{"compound": "hydroxylated monoclinic HfO2(001), with 7.6 bridging OH per nm²", "system": "reaction O-H* + MgCp2 → O-Mg(C5H5)* + CpH (first ligand exchange), 1.06 nm² cell", "method": "r2SCAN+rVV10", "d(H–C) at the TS (bond formed) [angstrom]": 1.38, "d(Mg–O) at the TS (bond formed) [angstrom]": 2.03, "transition-state interatomic distance of the O–H bond broken in the reaction [angstrom]": 1.27, "length of the shortest of 5 scissile Mg–C bonds in the TS geometry [angstrom]": 2.62, "length of the longest of 5 scissile Mg–C bonds in the TS geometry [angstrom]": 3.97, "ν_i(TS), lower bound [cm⁻¹]": 1045}